Calculated properties

B3 aluminum phosphide, boron atom occupying a phosphorus lattice site | r2SCAN | boron Bader net charge at a total defect charge of +1 -1.68 e
gallium phosphide, boron interstitial | r2SCAN (remark: may be far off, from a poor partition) | boron Bader net charge at a total defect charge of +3 0.41 e | boron Bader net charge at a total defect charge of +1 0.18 e | boron Bader net charge at a total defect charge of 0 -0.08 e | boron Bader net charge at a total defect charge of -1 0.12 e